Compound; Space group; Theory; Formation energy [eV per atom]
Zn2CoSe3·8H2O; P2_1, no. 4; r²SCAN+rVV10; -0.96
ScNi2B2; Cmmm; r2SCAN; -0.27
SrTi2N2Br4; P2_1/m, no. 11; r²SCAN+rVV10; -1.81
SrLuCuTe3; Cmcm, no. 63; r²SCAN+rVV10; -1.36
FeNi3Al2; P-3m1, no. 164; r2SCAN; -0.47
NaMgBi; P4/nmm, no. 129; r2SCAN; -0.54
Li10Cu2BN5; R-3m; HSE06; -0.48
TaReOsSi; F-43m, no. 216; r2SCAN; -0.36